Calculated properties

Formula, Symmetry, System, Theory, Volume [Å³/atom]
tetragonal Y₄FeRuNi₂, I4/mmm, -2.25% biaxial strain in the (110) plane, PBEsol, 17.9
monoclinic Sc₃RuPt₂, C2/m, -, PBEsol, 16.7